crystal, symmetry, functional, result
phase II cesium nitrate, -, r2SCAN + spin-orbit coupling, valence-band spin-splitting energy 2 meV; spin splitting of the conduction band 0.00 meV
Cs2CeBi2S6, "C2/m, #12", r2SCAN + spin-orbit coupling, valence-band spin-splitting energy 0.00 meV; spin-splitting parameter α of the valence band 0.00 eV Å; spin splitting of the conduction band 0.00 meV; conduction-band spin-splitting constant α 0.00 eV Å
Ag2HgO4, "I4_1/a, #88", r2SCAN + spin-orbit coupling, valence-band spin-splitting energy 0.00 meV; spin-splitting parameter α of the valence band 0.00 eV Å; spin splitting of the conduction band 0.00 meV; conduction-band spin-splitting constant α 0.00 eV Å
BaPTe3, "P2_1/c, #14", r2SCAN + spin-orbit coupling, valence-band spin-splitting energy 0.00 meV; spin-splitting parameter α of the valence band 0.00 eV Å; spin splitting of the conduction band 0.00 meV; conduction-band spin-splitting constant α 0.00 eV Å
C14H10Cl2N2, P21/c, r2SCAN + spin-orbit coupling, valence-band spin-splitting energy 0.00 meV; spin-splitting parameter α of the valence band 0.00 eV Å; spin splitting of the conduction band 0.00 meV; conduction-band spin-splitting constant α 0.00 eV Å
Ba8RhAs3Cl4, "R-3m, #166", r2SCAN + spin-orbit coupling, valence-band spin-splitting energy 0.00 meV; spin-splitting parameter α of the valence band 0.00 eV Å; spin splitting of the conduction band 0.00 meV; conduction-band spin-splitting constant α 0.00 eV Å
zinc orthovanadate, "C2/c, #15", r2SCAN + spin-orbit coupling, valence-band spin-splitting energy 0.00 meV; spin-splitting parameter α of the valence band 0.00 eV Å; spin splitting of the conduction band 0.00 meV; conduction-band spin-splitting constant α 0.00 eV Å
BaSrMgSi2O7, P21, r2SCAN + spin-orbit coupling, valence-band spin-splitting energy 0.00 meV; spin splitting of the conduction band 0.00 meV
C15H19BBr2Fe, P-1, r2SCAN + spin-orbit coupling, valence-band spin-splitting energy 0.00 meV; spin-splitting parameter α of the valence band 0.00 eV Å; spin splitting of the conduction band 0.00 meV; conduction-band spin-splitting constant α 0.00 eV Å
Ge2N3H, "Cmc2_1, #36", r2SCAN + spin-orbit coupling, valence-band spin-splitting energy 7 meV; spin splitting of the conduction band 0.00 meV
Ca2HfSnN4, P2/m, r2SCAN + spin-orbit coupling, valence-band spin-splitting energy 0.00 meV; spin-splitting parameter α of the valence band 0.00 eV Å; spin splitting of the conduction band 0.00 meV; conduction-band spin-splitting constant α 0.00 eV Å
CuScSnTe3, "Pnma, #62", r2SCAN + spin-orbit coupling, valence-band spin-splitting energy 0.00 meV; spin-splitting parameter α of the valence band 0.00 eV Å; spin splitting of the conduction band 0.00 meV; conduction-band spin-splitting constant α 0.00 eV Å
K3Ca2HgF9, P-3m1, r2SCAN + spin-orbit coupling, valence-band spin-splitting energy 0.00 meV; spin-splitting parameter α of the valence band 0.00 eV Å; spin splitting of the conduction band 0.00 meV; conduction-band spin-splitting constant α 0.00 eV Å
olivine-type LiScGeO4, -, r2SCAN + spin-orbit coupling, valence-band spin-splitting energy 0.00 meV; spin-splitting parameter α of the valence band 0.00 eV Å; spin splitting of the conduction band 0.00 meV; conduction-band spin-splitting constant α 0.00 eV Å
Ra2NCl, "R-3m, #166", r2SCAN + spin-orbit coupling, valence-band spin-splitting energy 0.00 meV; spin-splitting parameter α of the valence band 0.00 eV Å; spin splitting of the conduction band 0.00 meV; conduction-band spin-splitting constant α 0.00 eV Å
LaCuMg2Se4, Cmcm, r2SCAN + spin-orbit coupling, valence-band spin-splitting energy 0.00 meV; spin-splitting parameter α of the valence band 0.00 eV Å; spin splitting of the conduction band 0.00 meV; conduction-band spin-splitting constant α 0.00 eV Å
TlH2F3, "C2/c, #15", r2SCAN + spin-orbit coupling, valence-band spin-splitting energy 0.00 meV; spin-splitting parameter α of the valence band 0.00 eV Å; spin splitting of the conduction band 0.00 meV; conduction-band spin-splitting constant α 0.00 eV Å
calcium tetrafluoroborate, "R-3, #148", r2SCAN + spin-orbit coupling, valence-band spin-splitting energy 0.00 meV; spin-splitting parameter α of the valence band 0.00 eV Å; spin splitting of the conduction band 0.00 meV; conduction-band spin-splitting constant α 0.00 eV Å
Cs6HF5, C2/m, r2SCAN + spin-orbit coupling, valence-band spin-splitting energy 0.00 meV; spin-splitting parameter α of the valence band 0.00 eV Å; spin splitting of the conduction band 0.00 meV; conduction-band spin-splitting constant α 0.00 eV Å
diantimony pentoxide, "Cmmm, #65", r2SCAN + spin-orbit coupling, valence-band spin-splitting energy 0.00 meV; spin-splitting parameter α of the valence band 0.00 eV Å; spin splitting of the conduction band 0.00 meV; conduction-band spin-splitting constant α 0.00 eV Å
CsNaCd3O4, Cm, r2SCAN + spin-orbit coupling, valence-band spin-splitting energy 0.00 meV; spin-splitting parameter α of the valence band 0.07 eV Å; spin splitting of the conduction band 0.00 meV
BaMgCdBr6, P-31c, r2SCAN + spin-orbit coupling, valence-band spin-splitting energy 0.00 meV; spin-splitting parameter α of the valence band 0.00 eV Å; spin splitting of the conduction band 0.00 meV; conduction-band spin-splitting constant α 0.00 eV Å
LaGeSe3, "P2_1/c, #14", r2SCAN + spin-orbit coupling, valence-band spin-splitting energy 0.00 meV; spin-splitting parameter α of the valence band 0.00 eV Å; spin splitting of the conduction band 0.00 meV; conduction-band spin-splitting constant α 0.00 eV Å
Na3Sr3AlP4, P63mc, r2SCAN + spin-orbit coupling, valence-band spin-splitting energy 0.00 meV; spin splitting of the conduction band 0.00 meV